According to HSE06, Li2RaGeSe4 in I-42m (remark: without LO-TO splitting) has a maximum zone-center phonon frequency (no LO-TO splitting) of 294 cm^-1.
According to PET-OMAD-S (machine-learned potential), BiGaF6 in R-3 (-1% biaxial strain in the (11-20) plane) (remark: without LO-TO splitting) has a maximum zone-center phonon frequency (no LO-TO splitting) of 573 cm^-1.
At the r2SCAN level, Ru2GeO in R3m (remark: without LO-TO splitting) shows a maximum zone-center phonon frequency (no LO-TO splitting) of 589 cm^-1.
According to PET-MAD-S 1.6 (machine-learned potential), Au2CdSnS3Se in Cm (using the Ag2CdSnS3Se cell parameters) (remark: without LO-TO splitting) has a maximum zone-center phonon frequency (no LO-TO splitting) of 341 cm^-1.
At the rev-vdW-DF2 level, KRhSe2 in R3m (+3% biaxial strain in (0001), no Poisson relaxation) (remark: without LO-TO splitting) shows a maximum zone-center phonon frequency (no LO-TO splitting) of 215 cm^-1.
At the r2SCAN level, Pb4MgS5 in R-3m (at 2 GPa) (remark: without LO-TO splitting) shows a maximum zone-center phonon frequency (no LO-TO splitting) of 294 cm^-1.
At the PBEsol level, CuAl2-type Ta2Ni ((100)-plane biaxial strain: +1%) (remark: without LO-TO splitting) shows a maximum zone-center phonon frequency (no LO-TO splitting) of 331 cm^-1.
According to PBEsol, ZnSiPSb in Cc ((001)-plane biaxial strain: +1.5%) (remark: without LO-TO splitting) has a maximum zone-center phonon frequency (no LO-TO splitting) of 451 cm^-1.
According to PBEsol, InAl3P2Sb2 in R3m ((0001)-plane biaxial strain: +1.5%) (remark: without LO-TO splitting) has a maximum zone-center phonon frequency (no LO-TO splitting) of 420 cm^-1.
At the HSE06 level, CsAcSeTe in R3m (uniaxial [0001] strain of -1.6%) (remark: without LO-TO splitting) shows a maximum zone-center phonon frequency (no LO-TO splitting) of 129 cm^-1.
At the SevenNet-0 (machine-learned potential) level, LiFeBr4 in I-4 (remark: without LO-TO splitting) shows a maximum zone-center phonon frequency (no LO-TO splitting) of 257 cm^-1.
At the r2SCAN level, ZnGa2Te4 in P-42m (remark: without LO-TO splitting) shows a maximum zone-center phonon frequency (no LO-TO splitting) of 228 cm^-1.